{"compound": "YMgCrS4", "space_group": "Imma", "system": "at 600 K", "method": "r2SCAN meta-GGA", "frequency below which phonons contribute 50% of κ_L in 100 nm grains [cm^-1]": 59, "frequency below which phonons contribute 90% of κ_L in 100 nm grains [cm^-1]": 185}